DFT results

tetragonal Ga2 N5 Sc2 Y1 [I4/mmm, no. 139] was studied in r²SCAN, where its formation energy equals -1.2 eV per atom.